{"compound": "PtZnLa₂O₆", "space_group": "R-3, No. 148", "method": "TM", "hole mass (harmonic mean over directions) [m_e]": 1.948, "energy relative to the P21/c structure [meV/atom]": 8.98}
{"compound": "Al₂In₂STe₃", "space_group": "P3m1, No. 156", "system": "(0001) in-plane biaxial strain of -1%", "method": "rev-vdW-DF2", "hole mass (harmonic mean over directions) [m_e]": 0.211, "energy relative to the unstrained cell [meV/atom]": 1.548, "mean in-plane stress, positive in tension [GPa]": -0.783}
{"compound": "InHg₂LiSe₂S₂", "space_group": "P-4, No. 81", "method": "rSCAN", "hole mass (harmonic mean over directions) [m_e]": 0.339}
{"compound": "SrNa₂SiSe₄", "space_group": "I-42m, No. 121", "method": "r²SCAN", "hole mass (harmonic mean over directions) [m_e]": 1.000}